* uncovered (0001) face of titanium, surface Ti atom (bonded to 9 Ti, and to N of the adsorbate; level with the adsorbate-free surface's top heavy atom) beside the adsorbed product of the step N2H4 → NHNH2* + H* (N2H4 dissociates at a bond to H), adsorbed at a surface density of 0.84 × 10¹⁴ per cm²: r²SCAN+rVV10 (remark: the product may have lower forms) shortest bond length Ti-Ti 2.78 Å, longest bond length Ti-Ti 2.98 Å, bond length Ti-N (to the adsorbate) 2.15 Å